DFT results

## amorphous form of InGaZnO4, O atom (bonded to 2 In, 1 Ga and 1 Zn; 3.63 Å from the defect) at an O vacancy (charge +2; the missing O was bonded to 3 In and 1 Zn; nearest metals In at 2.1 Å, Zn at 2.2 Å, In at 2.4 Å, In at 2.9 Å and Ga at 3.0 Å)
r2SCAN results
remark: not checked against measurements; a learned potential made the glass; without the cell's charged background, about 0.2 eV higher per unit of positive charge; with the core hole its sign may differ
O 1s XPS binding energy shift (initial-state approximation) referenced to the mean of all O sites in the defect-free film: 0.35 eV
initial-state O 1s core-level binding energy shift relative to the same atom in the defect-free structure: -0.13 eV

## a-SiO2 with a surface OH coverage of 4.1 per nm², reaction [C2F3O2]* + Ru(EtCp)2 → EtCp* + [C2F3O2]Ru(EtCp) (Ru(EtCp)2 = bis(ethylcyclopentadienyl)ruthenium) at a full inhibitor layer of CF3COOH (bound by CF3COOH + OH* → C2O2F3* + H2O; 3.4 per nm²), less one molecule per cell,, 1.45 nm² cell, gas at 10 Pa
transition-state theory on r2SCAN+rVV10 results
remark: not checked against measurements; a higher saddle may lie on the way; from a constrained structure, not a true saddle; one patch of a glass that a learned potential made; the by-product is still bonded; the separated products may be too high; the slab has a lower form; with estimated vibrations
log10 of the net rate per site in s⁻¹ at 150 °C, ignoring competing reactions: -29.9
log10 of the net rate per site in s⁻¹ at 250 °C, ignoring competing reactions: -23.6
log10 of the net rate per site in s⁻¹ at 350 °C, ignoring competing reactions: -19.3